thortveitite-type cadmium pyrovanadate, N_O (site 1 of 3), 1 in 21 by r2SCAN+rVV10 (remark: doubtful: it includes the strain energy of another functional's geometry) => substitutional energy 4.84 eV
V2SbTeS (P21/m), Fe_V (6-fold site), 25% Fe by GGA-PBEsol => density of electronic states g(E) within roughly 0.4 eV on either side of the Fermi level 0.676 states/eV per atom, spin polarisation of the electronic states near the Fermi level -2.39 %